{"formula": "Na3Mn4Te6", "sg": "C2/m", "xc": "r2SCAN", "G-modulus [GPa]": 9, "modulus of elasticity [GPa]": 24}
{"formula": "Nb2Cr2C3", "sg": "Cmcm", "xc": "r2SCAN", "G-modulus [GPa]": 123, "modulus of elasticity [GPa]": 311}